Calculated properties

An In atom (neighbours O at 2.05, 2.09, 2.11, 2.13 and 2.16 Å; nearest metal Zn at 3.07 Å; 2.3 Å from the defect) at an O vacancy (charge +2; the missing O was bonded to 3 In and 1 Ga; nearest metals In at 2.2 Å, In at 2.3 Å, Ga at 2.3 Å, In at 2.7 Å and In at 3.4 Å) in amorphous InGaZnO4 generated with a cooling rate of 270 K/ps was studied in LAK on r2SCAN geometries (remark: such values missed their lab check, which had only other elements; a learned potential made the glass; the structure isn't a minimum in HSE06), where its ¹¹⁵In nuclear quadrupole coupling constant (C_Q) equals 286 MHz and its ηQ equals 0.27.